formula; symmetry; system; functional; remark; result
near-interface nitrogen interstitial in SiO2/Si(001) model 2; -; 1.3 Å into the Si from interface 1, bonded to 3 Si when charged +1 and to 3 Si when charged -1, Fermi level set to the Si valence-band maximum, relative to N2 molecules; r²SCAN; "one site in one model; includes a wider rearrangement of the stack; the defect moves or rebonds away from this site; not checked against measurements"; "formation energy (charge 0) -0.18 eV; formation energy (charge -1) 0.38 eV"
zinc blende CdTe; F-43m, #216; Re-for-Cd substitution, M_tot = 1 μ_B at q = +2, M_tot = 0 μ_B at q = +1; DD-r2SCAN; such barriers missed their lab check, and real ones can be far lower; "classical capture barrier from the configuration-coordinate curves (electron capture at charge +2) 1.43 eV; Marcus capture barrier (electron capture at charge +2) 1.94 eV; classical capture barrier from the configuration-coordinate curves (hole capture at charge +1) 0.12 eV; Marcus capture barrier (hole capture at charge +1) 0.09 eV"